{"compound": "triclinic Sr₂NiIrO₆", "space_group": "P1, triclinic", "method": "r²SCAN+U and PBEsol+U", "largest longitudinal e [C/m²]": 0.63, "size of hydrostatic d [pC/N]": 0.4, "largest clamped film e31f [C/m²]": 1.17}
{"compound": "monoclinic Hf₃O₃N₂", "space_group": "Cm, monoclinic", "method": "r2SCAN", "largest longitudinal e [C/m²]": 0.66, "largest longitudinal d [pC/N]": 2.5, "largest shear d [pC/N]": 3.1, "size of hydrostatic d [pC/N]": 1.6, "largest longitudinal g [mV m/N]": 14.2, "largest thickness coupling k2 [%]": 0.8}
{"compound": "monoclinic NaCaSiO₃(OH)", "space_group": "P2₁, monoclinic", "method": "r2SCAN", "largest longitudinal e [C/m²]": 0.14, "largest longitudinal d [pC/N]": 1.0, "largest shear d [pC/N]": 1.7, "size of hydrostatic d [pC/N]": 0.8, "largest longitudinal g [mV m/N]": 11.9, "largest thickness coupling k2 [%]": 0.1}
{"compound": "monoclinic InGeF₇", "space_group": "P2₁, monoclinic", "method": "r2SCAN", "largest longitudinal e [C/m²]": 0.26, "largest longitudinal d [pC/N]": 1.5, "largest shear d [pC/N]": 4.8, "size of hydrostatic d [pC/N]": 1.1, "largest longitudinal g [mV m/N]": 19.8, "largest thickness coupling k2 [%]": 1.2}